We ran r2SCAN on a Ga-site vacancy complexed with Si replacing Ga (V_Ga–Si_Ga) in GaN (gallium nitride) (net spin 1 μB at charge +1 and 2 μB at charge 0) (remark: the spin is unsure; may be a broken-symmetry spin state; from an extrapolated curve; such barriers missed their lab check, and real ones can be far lower) and found that its classical capture barrier from the configuration-coordinate curves (hole capture at charge 0) is 0.00 eV.
When a Cl atom (bonded to Al) of intact adsorbed AlMe2Cl on bare α-quartz SiO2(0001), closed by siloxane bridges (coverage 0.70 per nm²) is calculated with HSE06 ΔSCF on r2SCAN+rVV10 geometries (remark: its lab check passed, but had no case like this), the core-level Cl 2p3/2 binding energy (from the vacuum level of the adsorbate-free surface, calibrated to one measured line) is 203.98 eV.